compound, space group, functional, result, lab value
LiSi3CN3, Cmc21, hybrid DFT (HSE06), calculated direct band gap 5.22 eV; volumetric mass density 3.13 g/cm3; decomposition energy ΔEd (compound minus competing phases) 80 meV/atom, -
Al1 Bi1 O6 Te1, No. 149, hybrid DFT (HSE06), calculated direct band gap 4.01 eV; calculated fundamental gap including spin–orbit effects 3.19 eV, -
Ag2 H1 O4 V1, No. 4, optB88-vdW, calculated direct band gap 1.53 eV, -
As1 Ga3 S3, No. 8, hybrid DFT (HSE06), calculated direct band gap 2.27 eV; calculated fundamental gap including spin–orbit effects 2.08 eV, -
N2 Si2 Te1, No. 36, hybrid DFT (HSE06), calculated direct band gap 2.52 eV, -
Cd1 Li2 Se4 Si1, No. 82, hybrid DFT (HSE06), calculated direct band gap 3.52 eV; calculated fundamental gap including spin–orbit effects 3.38 eV, -
scheelite-type HfSiO4, No. 88, HSEsol, calculated direct band gap 6.88 eV; calculated fundamental gap including spin–orbit effects 6.71 eV; volumetric mass density 7.89 g/cm3; decomposition energy ΔEd (compound minus competing phases) 58 meV/atom, density = 7.76 g/cm³ (scheelite type); HfSiO4 (amorphous): band gap = 6.0 eV
Al34 H6 N36, No. 8, hybrid DFT (HSE06), calculated direct band gap 5.08 eV, -